Simulation summary

Crystal; Space group; Case; Method; Remark; ⁶⁹Ga isotropic hyperfine coupling [MHz]; Ga-69 dipolar hyperfine constant A_dip (A∥ = A_iso + 2A_dip) [MHz]
β-Ga₂O₃; C2/m, #12; Zn_Ga–Ca_Ga center, charge -1, spin 1/2, on the Ga site with 4 O at a mean 1.84 Å and the Ga site with 6 O at a mean 2.00 Å, about C1 symmetry, nucleus: Ga with 4 O at 1.81 to 1.86 Å, 1.86 Å from the atom with the most spin; r2SCAN on HSE06 geometries; "the isotropic part lacks core polarization; in a test radical the isotropic part was over 25% off the all-electron value"; -77.3; -1.20
Ga1 N1; -; S_N–Li_Ga center, charge 0, spin 1/2, about Cs symmetry, nucleus: Ga with 4 N at 1.94 to 1.95 Å, 3.52 Å from the atom with the most spin; r2SCAN on HSE06 geometries; "the isotropic part lacks core polarization; in a test radical the isotropic part was over 25% off the all-electron value"; -13.4; 0.53